| Formula | Symmetry | Method | Total magnetic moment per atom [Bohr magnetons per atom] | experimental value |
|---|---|---|---|---|
| alpha-PbO2-type manganous fluoride | - | r2SCAN+U | 0.00 | - |
| Pd4Se | P-42_1c | r²SCAN | 0.00 | - |
| Fe13Ti7O30 | P1 | r²SCAN | 0.09 | - |
| L21 Co2NbGa | - | r2SCAN+rVV10 | 0.50 | saturation moment per atom = 0.347 μB (at 4.2 or 5 K) |
| Ag3GeTe4 | I-42m | r2SCAN+rVV10 | 0.00 | - |
| hafnium zirconate | P-1 | r2SCAN+rVV10 | 0.00 | - |
| La2IrB10 | Pbam | r²SCAN | 0.00 | - |
| B20 NiSi | P213 | r²SCAN | 0.00 | - |